First-principles data

crystal, case, theory, remark, "Hf 4f7/2 binding energy (referenced to the vacuum level of the adsorbate-free surface, calibrated to one measured line) [eV]"
"hydroxylated monoclinic HfO2(-111), with 2.3 terminal OH and 2.3 bridging OH per nm²", "Hf atom (in C16H41HfN4; bonded to 4 N, and to O of the surface) of reacted Hf(NEt2)4 (turned into C16H41HfN4 (with H from the slab, on O)), coverage 0.57 per nm²", PBEsol ΔSCF on r2SCAN+rVV10 geometries, "its lab check passed, but had no case like this; its calibration, in a metal, may not carry over; other products may be lower; less sure for a transition metal in a compound", 19.77